First-principles data

Q: What does PBE give for Cd2TiGeO6 (space group R3)?
A: The formation energy per atom is -1.8 eV/atom.

Task: estimate the HSE06 result for InScZnO4 (space group R3m) (+3% uniaxial strain along [1-100], other dimensions held).
Answer: theoretical Eg 3.3 eV

Task: estimate the PBEsol result for In4GaAlSb6 (space group Cm) (+2% uniaxial strain along [100]).
Answer: volume per atom 33 Å^3/atom

Task: estimate the PBE result for MgCdSSe (space group P3m1) (-0.8% biaxial strain in the (10-10) plane) (remark: without LO-TO splitting).
Answer: top zone-centre optical mode 297 cm⁻¹